crystal	space group	case	theory	remark	result
Al7BN8	No. 8	Gd_Al, ordered compound, not a random alloy, Wyckoff site 4b, 4 × N at d_avg = 1.90 Å	r2SCAN meta-GGA	this charge state isn't settled	Bader charge of the Gd atom in charge state +3 1.91 e
ordered Mg0.5Zn0.5O	No. 26	Gd_Mg, ordered alloy	r2SCAN meta-GGA	-	Bader charge of the Gd atom in charge state +1 2.10 e